Computed values

formula, space group, theory, result
Tb3Au3Ga8, "Immm, No. 71", r2SCAN, "electrons per atom (filled shells, Tb 5d) 2.2; band centre from the Fermi level (filled shells, Tb 5d) -3.10 eV; electrons per atom (filled shells, Au 5d) 9.5; band centre from the Fermi level (filled shells, Au 5d) -5.64 eV; electrons per atom (filled shells, Ga 4s) 1.0; band centre from the Fermi level (filled shells, Ga 4s) -7.52 eV"
Cs2CuPS4, "Fddd, No. 70", r²SCAN + SOC, r2SCAN gap with the coupling 1.73 eV